Simulation summary

LDA gives HfZrMo<sub>2</sub>Si<sub>2</sub> [No. 31] (remark: doubtful: it includes the strain energy of another functional's geometry) an energy of mixing ΔE<sub>mix</sub> (reference states: HfMoSi and ZrMoSi, both in space group Pnma) of 0.954 meV per atom. AM05 predicts that Hf<sub>3</sub>ZrMo<sub>4</sub>Si<sub>4</sub> [No. 6] (remark: doubtful: it includes the strain energy of another functional's geometry) has an energy of mixing ΔE<sub>mix</sub> (reference states: HfMoSi and ZrMoSi, both in space group Pnma) of 0.452 meV per atom.